Computed values

## SiO2(101) surface (α-cristobalite) bearing 4.9 OH/nm² as single silanols, reaction Co(CO)3(NO) → Co(CO)2(NO)* + CO (neutral ligand's displacement), 1.63 nm² cell
ωB97M-V//r2SCAN+rVV10 results
remark: not checked against measurements; its electronic state is in doubt
barrier height referenced to the adsorbed state: 1.03 eV
relative energy of the transition state (zero = separated reactants): 0.52 eV
reverse barrier height with respect to the products in their adsorbed state: 0.35 eV
E_a,overall incl. desorption (largest energy increase from any state to a later one): 1.03 eV